Compound	Symmetry	Case	Functional	Result	observed
TaPt3S2Se6	Pm	neutral platinum monovacancy (V_Pt) (next to 2 S, 4 Se and 2 Ta), 36-atom cell	optB88-vdW	average DOS within approximately ±0.4 eV of the Fermi level 0.266 states/eV per atom	-
KI	-	thin (001)-oriented layer, about 11 Å thick	DFT (PBE)	unit-cell edge length a 5.082 Å; mean nearest-neighbor separation 3.560 Å; thickness excluding van der Waals radii 7.246 Å	-
MgZnO2	P4/mmm	(110) surface, 8.5 Å film	DFT (PBEsol)	surface energy 0.9 J/m²	-
Li2Pd3Pt9Cd2	Fmm2	-	DFT (PBEsol)	E_f -0.3 eV/atom	-
AlN	-	thin (110)-oriented layer, about 11 Å thick, with Ga for the outermost Al	DFT (PBE)	VBM depth below vacuum 6.0 eV	-
cubic CdS	F-43m	-	DFT-LDA	v_L (polycrystal) 4.312 km/s; polycrystalline transverse sound velocity 1.918 km/s; Debye temperature Θ_D from the average sound velocity 223.2 K	CdS (hexagonal, P63mc): Debye temperature 215 K; CdS (hexagonal, point group 6mm, P63mc): transverse speed of sound 1800 m/s (single crystal, shear mode); CdS (wurtzite, P63mc): longitudinal speed of sound 4.24 km/s
PbSi5Ge6	P3m1	-	DFT-LDA	average DOS within approximately ±0.4 eV of the Fermi level 0.133 states/eV per atom	-
CrGe2Se2S	Immm	-	r2SCAN meta-GGA	atomic volume 20 Å³/atom	-